Simulation summary

[PBEsol on HSE06 geometries] 4H-silicon carbide [P6_3mc, hexagonal], Cl–P complex (Cl_C–P_Si), 4H, charge +1, S = 1/2, hexagonal C and Si sites, approx. Cs symmetry: net spin on all the C atoms = 0.28 electrons, net spin on all the Cl atoms = 0.02 electrons, net spin on all the P atoms = 0.00 electrons, net spin on all the Si atoms = 0.69 electrons